TaIrCoAl [P4mm], neutral Al antisite on the Ta site (Al_{Ta}), 32-atom supercell by DFT-r2SCAN → mean outward NN displacement Δr around the defect -0.022 Å, maximum host-atom displacement Δr_max 0.043 Å
In6P2As3Sb [P3m1], neutral In vacancy (site 4 of 6), 36-atom cell by DFT-r2SCAN → mean outward NN displacement Δr around the defect -0.190 Å, maximum host-atom displacement Δr_max 2.786 Å
KFeMo2O8 [P-3m1], neutral O vacancy defect (Vac_{O}) (1-fold site), 36-atom supercell by DFT-r2SCAN → mean outward NN displacement Δr around the defect 0.128 Å, maximum host-atom displacement Δr_max 0.243 Å
ScPt2Zn2Ga2 [R-3m], neutral Zn-on-Sc antisite, 28-atom cell by DFT-r2SCAN → mean outward NN displacement Δr around the defect -0.036 Å, maximum host-atom displacement Δr_max 0.099 Å
Mg2Cd3ZnTe6 [Cm], neutral Zn antisite on the Mg site (Zn_{Mg}) (site 2 of 2), 36-atom supercell by DFT-r2SCAN → mean outward NN displacement Δr around the defect -0.113 Å, maximum host-atom displacement Δr_max 0.118 Å
Sr2Bi2O2Te3 [C2/m], neutral Bi-on-Sr antisite, 27-atom cell by DFT-r2SCAN → mean outward NN displacement Δr around the defect -0.128 Å, maximum host-atom displacement Δr_max 0.175 Å
Pt3AgZn2 [P4/mmm], neutral Ag vacancy defect (Vac_{Ag}), 24-atom supercell by DFT-r2SCAN → mean outward NN displacement Δr around the defect -0.024 Å, maximum host-atom displacement Δr_max 0.042 Å
V15Al [Pm-3m], neutral vanadium vacancy defect (Va_{V}) (site 1 of 4), 32-atom supercell by DFT-r2SCAN → mean outward NN displacement Δr around the defect -0.107 Å, maximum host-atom displacement Δr_max 0.107 Å
MoNi9Ga2 [P4/mmm], neutral Ni vacancy (site 1 of 4), 48-atom cell by DFT-r2SCAN → mean outward NN displacement Δr around the defect -0.035 Å, maximum host-atom displacement Δr_max 0.061 Å
Zr4PdAg [P4/mmm], neutral Pd-on-Ag antisite, 24-atom cell by DFT-r2SCAN (remark: doubtful: the result may have an error that comes from the set-up or the analysis) → mean outward NN displacement Δr around the defect -0.025 Å
MgYSc4Se8 [R3m], neutral Sc vacancy defect (Vac_{Sc}) (4-fold site), 28-atom supercell by DFT-r2SCAN → mean outward NN displacement Δr around the defect 0.037 Å, maximum host-atom displacement Δr_max 0.111 Å
V2TaNb2C5 [C2/m], neutral vanadium vacancy defect (Va_{V}), 30-atom supercell by DFT-PBEsol → mean outward NN displacement Δr around the defect 0.053 Å, maximum host-atom displacement Δr_max 0.142 Å
HfTa3C4 [I4/mmm], neutral C vacancy defect (Vac_{C}) (next to 1 Hf and 5 Ta), 32-atom supercell by DFT-r2SCAN → mean outward NN displacement Δr around the defect 0.060 Å, maximum host-atom displacement Δr_max 0.069 Å
Y3PtAu2In3 [P31m], neutral Y antisite on the In site (Y_{In}), 27-atom supercell by DFT-r2SCAN → mean outward NN displacement Δr around the defect 0.011 Å, maximum host-atom displacement Δr_max 0.123 Å
Y6Zn5Al [Cmmm], neutral Zn vacancy (site 3 of 3), 36-atom cell by DFT-r2SCAN → mean outward NN displacement Δr around the defect 0.006 Å, maximum host-atom displacement Δr_max 0.058 Å
Cu4In3Sn [Pmm2], neutral Sn vacancy defect (Vac_{Sn}), 32-atom supercell by DFT-r2SCAN → mean outward NN displacement Δr around the defect 0.075 Å, maximum host-atom displacement Δr_max 0.191 Å
TiSn2TaSe8 [C2/m], neutral Sn-on-Se antisite (site 3 of 4), 24-atom cell by r²SCAN+D3(BJ) → mean outward NN displacement Δr around the defect 0.100 Å, maximum host-atom displacement Δr_max 0.719 Å
TaRuGe [P-6m2], neutral Ru vacancy defect (Vac_{Ru}), 36-atom supercell by DFT-r2SCAN → mean outward NN displacement Δr around the defect -0.185 Å, maximum host-atom displacement Δr_max 0.185 Å
Ca2Ir4ZnGa3 [P-4m2], neutral Ga antisite on the Ir site (Ga_{Ir}) (site 3 of 3), 30-atom supercell by DFT-PBEsol → mean outward NN displacement Δr around the defect 0.051 Å, maximum host-atom displacement Δr_max 0.120 Å
Ti6CO2 [Pnnm], neutral Ti vacancy defect (Vac_{Ti}) (site 1 of 2), 36-atom supercell by DFT-r2SCAN → mean outward NN displacement Δr around the defect 0.063 Å, maximum host-atom displacement Δr_max 0.130 Å
C6NH6Br3 [P2_1/m], neutral H vacancy defect (Vac_{H}) (site 3 of 5), 32-atom supercell by r²SCAN+D3(BJ) → mean outward NN displacement Δr around the defect 0.078 Å, maximum host-atom displacement Δr_max 0.085 Å
La4SSe5 [Immm], neutral Se vacancy defect (Vac_{Se}) (site 1 of 2), 30-atom supercell by DFT-r2SCAN → mean outward NN displacement Δr around the defect 0.100 Å, maximum host-atom displacement Δr_max 0.105 Å
VMo [Fd-3m], neutral V vacancy, 32-atom cell by DFT-r2SCAN → mean outward NN displacement Δr around the defect -0.032 Å, maximum host-atom displacement Δr_max 0.038 Å
Sc3Ni2In4 [P-6], neutral Ni-on-In antisite (11-fold site), 27-atom cell by DFT-r2SCAN → mean outward NN displacement Δr around the defect -0.094 Å, maximum host-atom displacement Δr_max 0.169 Å